Simulation summary

DFT-r2SCAN run on Mg2Sn3O8 in C2/m finished: centre of the most intense infrared absorption band = 458 cm⁻¹, absolute infrared intensity of the most intense band = 1639 km/mol, sum of infrared (IR) band intensities = 7867 km/mol, highest polar LO phonon frequency = 712 cm⁻¹
DFT-r2SCAN run on enstatite (MgSiO3) finished: centre of the most intense infrared absorption band = 935 cm⁻¹, absolute infrared intensity of the most intense band = 442 km/mol, sum of infrared (IR) band intensities = 3406 km/mol, highest polar LO phonon frequency = 1152 cm⁻¹
r2SCAN+U and HSE06 run on Sc2HfVO6 in R3 finished: centre of the most intense infrared absorption band = 418 cm⁻¹, absolute infrared intensity of the most intense band = 2729 km/mol, sum of infrared (IR) band intensities = 9909 km/mol, highest polar LO phonon frequency = 711 cm⁻¹
DFT-r2SCAN run on La2HfO5 in Pnma finished: centre of the most intense infrared absorption band = 303 cm⁻¹, absolute infrared intensity of the most intense band = 1024 km/mol, sum of infrared (IR) band intensities = 7102 km/mol, highest polar LO phonon frequency = 755 cm⁻¹
DFT-r2SCAN run on MgSc2S4 in Fd-3m finished: centre of the most intense infrared absorption band = 230 cm⁻¹, absolute infrared intensity of the most intense band = 3135 km/mol, sum of infrared (IR) band intensities = 4587 km/mol, highest polar LO phonon frequency = 415 cm⁻¹
r2SCAN and HSE06 run on Y2IrO6 in P21/c finished: centre of the most intense infrared absorption band = 581 cm⁻¹, absolute infrared intensity of the most intense band = 1086 km/mol, sum of infrared (IR) band intensities = 9070 km/mol, highest polar LO phonon frequency = 733 cm⁻¹
DFT-r2SCAN run on BaBr2·2H2O in C2/c finished: centre of the most intense infrared absorption band = 3560 cm⁻¹, absolute infrared intensity of the most intense band = 1920 km/mol, sum of infrared (IR) band intensities = 5809 km/mol, highest polar LO phonon frequency = 3591 cm⁻¹
DFT-r2SCAN run on La3Y5O12 in P1 finished: centre of the most intense infrared absorption band = 284 cm⁻¹, absolute infrared intensity of the most intense band = 1435 km/mol, sum of infrared (IR) band intensities = 17504 km/mol, highest polar LO phonon frequency = 590 cm⁻¹
DFT-r2SCAN run on BaSr(SeO4)2 in R-3 finished: centre of the most intense infrared absorption band = 854 cm⁻¹, absolute infrared intensity of the most intense band = 1881 km/mol, sum of infrared (IR) band intensities = 4516 km/mol, highest polar LO phonon frequency = 909 cm⁻¹
r2SCAN and HSE06 run on Cs2Co3S4 in Ibam finished: centre of the most intense infrared absorption band = 296 cm⁻¹, absolute infrared intensity of the most intense band = 592 km/mol, sum of infrared (IR) band intensities = 1902 km/mol, highest polar LO phonon frequency = 348 cm⁻¹
r2SCAN+rVV10 and r2SCAN run on Bi2In4S9 in P21/m finished: centre of the most intense infrared absorption band = 117 cm⁻¹, absolute infrared intensity of the most intense band = 1732 km/mol, sum of infrared (IR) band intensities = 7904 km/mol, highest polar LO phonon frequency = 365 cm⁻¹
DFT-r2SCAN run on ZnSbAsO6 in P-31c finished: centre of the most intense infrared absorption band = 531 cm⁻¹, absolute infrared intensity of the most intense band = 2642 km/mol, sum of infrared (IR) band intensities = 6053 km/mol, highest polar LO phonon frequency = 739 cm⁻¹